DFT results

CaTiO3 in Pm-3m, constrained to the CaZrO3 lattice; GGA-PBEsol; electron effective mass 0.64 m_e
HfSiO4 in P2, uniaxially strained by -0.75% along [010]; GGA-PBEsol; energy difference ΔE with respect to the unstrained lattice 0.204 meV per atom; uniaxial stress (tension positive) -0.414 GPa